{"compound": "AcGaF6", "space_group": "R-3m", "system": "at 4 GPa", "method": "HSE06 hybrid DFT", "calculated band gap [eV]": 8.8}